First-principles data

Cd4HgSSe4 in Imm2 by vdW-DF2 (remark: doubtful: it includes the strain energy of another functional's geometry) => ΔHf -0.46 eV/atom
Pd2NiTe6 in P-31m by vdW-DF-cx (remark: doubtful: it includes the strain energy of another functional's geometry) => ΔHf -0.30 eV/atom
Zr4AgZn in P4/mmm by r²SCAN => ΔHf -0.16 eV/atom
MnRe5Cd2Ge4 in Cmmm by r²SCAN+rVV10 (remark: not the ground state) => ΔHf 0.32 eV/atom
NiCu2Al2 in Cm by MACE-MPA-0 (machine-learned potential) => ΔHf -0.31 eV/atom
ordered LaSe0.75S1.25 in P1 by PET-OMAD-S (machine-learned potential) => ΔHf -1.64 eV/atom
Ca2YAu3 in Cmmm by LDA (remark: doubtful: it includes the strain energy of another functional's geometry) => ΔHf -0.82 eV/atom
Ta2SiGe3 in Amm2 by RPA@r²SCAN => ΔHf -0.22 eV/atom
Pt6TeSe5 in R32 by PET-MAD-S 1.6 (machine-learned potential) => ΔHf -0.07 eV/atom
Sc4C2F3 in P-3m1, 2D sheet, thickness 1 layer by r²SCAN+D3(BJ) => ΔHf -2.33 eV/atom
AgAl in P63/m by PET-OMAD-S (machine-learned potential) => ΔHf 0.00 eV/atom
InGa3Al4Sb4As4 in P1 by r²SCAN => ΔHf -0.34 eV/atom